SnHgS2 (R-3m) was studied in LDA, where its density of states within about 0.2 eV of the Fermi energy equals 0.267 states/eV per atom, its ⟨vF⟩ equals 5.699 10⁵ m/s, its G_VRH equals 13.72 GPa, its isotropic Young's modulus in the Voigt–Reuss–Hill (VRH) scheme equals 38.87 GPa, its elastic stiffness coefficient c11 equals 102.3 GPa and its elastic stiffness coefficient c12 equals 68.04 GPa.